DFT results

| crystal | space group | case | theory | remark | surface energy [J/m²] |
|---|---|---|---|---|---|
| tetragonal Cr1 Ge1 O4(110) surface | I41md | thickness t = 8.8 Å | N12 | doubtful: it includes the strain energy of another functional's geometry | 0.98 |
| rhombohedral Al4 Cu3(11-20) surface | R-3m | thickness t = 4.2 Å | r²SCAN | - | 1.34 |
| hexagonal C2 P1 Sb1 Ti4(11-20) surface | P-6m2 | thickness t = 7.9 Å | HSE06 | doubtful: it includes the strain energy of another functional's geometry | 2.02 |
| monoclinic Ag6 Mg1 Pd2(001) surface | C2/m | thickness t = 18.0 Å | PBEsol | - | 1.27 |
| monoclinic Bi2 Rh2 Sr1(010) surface | P21/m | thickness t = 7.1 Å | MS0 | doubtful: it includes the strain energy of another functional's geometry | 0.79 |
| TiNb2Ge2 | P4/mbm | (100) surface, 6.7 Å film | r²SCAN | - | 2.54 |
| CaNiIn4 | Cmcm | (110) surface, 8.5 Å film | r²SCAN | - | 0.91 |
| monoclinic rubidium superoxide(010) surface | C2/c | thickness t = 6.8 Å | PET-OMAD-S (machine-learned potential) | - | 0.19 |